First-principles data

Task: estimate the r2SCAN+rVV10 result for an M-phase (P21/c) ZrO2 (111) film with 6 layers of metal ions and vacuum on both sides (no adsorbates) (remark: not checked against measurements).
Answer: distance between cation planes 1 and 2, counting inward from the surface (average of top and bottom faces) 2.833 Å, distance between cation planes 2 and 3, counting inward from the surface (average of top and bottom faces) 2.845 Å and distance between cation planes 3 and 4, counting inward from the surface (average of top and bottom faces) 2.844 Å

Q: What does r2SCAN+rVV10 give for a free-standing (001) film of 6 cation layers cut from polar orthorhombic (Pca21) HfO2 (polar axis c, with 1 × (O replaced by 2 F) on each face per 26 Å² cell, faces named by its polarization as cut) (remark: not checked against measurements; the film left that phase as it relaxed, and what it became depends on the search)?
A: The vertical distance from cation layer 1 to cation layer 2, counted from the surface with positive bound charge is 2.593 Å, the vertical distance from cation layer 2 to cation layer 3, counted from the surface with positive bound charge is 2.622 Å, the vertical distance from cation layer 3 to cation layer 4, counted from the surface with positive bound charge is 2.612 Å, the vertical distance from cation layer 4 to cation layer 5, counted from the surface with positive bound charge is 2.609 Å and the vertical distance from cation layer 5 to cation layer 6, counted from the surface with positive bound charge is 2.626 Å.

Task: estimate the r2SCAN+rVV10 result for a freestanding (101)-oriented Hf0.5Zr0.5O2 thin film 8 cation layers thick, cut from the ferroelectric orthorhombic Pca2_1 phase (polar axis: c, ordering: alternate Hf and Zr planes, adsorbate loading per face: 5 H2O per 37 Å²) (remark: not checked against measurements).
Answer: vertical distance from cation layer 1 to cation layer 2, counted from the surface with positive bound charge 1.678 Å, vertical distance from cation layer 2 to cation layer 3, counted from the surface with positive bound charge 1.863 Å, vertical distance from cation layer 3 to cation layer 4, counted from the surface with positive bound charge 1.842 Å, vertical distance from cation layer 4 to cation layer 5, counted from the surface with positive bound charge 1.833 Å, vertical distance from cation layer 5 to cation layer 6, counted from the surface with positive bound charge 1.836 Å and vertical distance from cation layer 6 to cation layer 7, counted from the surface with positive bound charge 1.830 Å

Task: estimate the r2SCAN+rVV10 result for a freestanding anatase (I41/amd) TiO2 (001) slab with 6 cation layers (2 by 2 cell, each surface having taken up 3 HF for every 57 Å²) (remark: not checked against measurements).
Answer: distance between cation planes 1 and 2, counting inward from the surface (average of top and bottom faces) 2.367 Å, distance between cation planes 2 and 3, counting inward from the surface (average of top and bottom faces) 2.380 Å and distance between cation planes 3 and 4, counting inward from the surface (average of top and bottom faces) 2.384 Å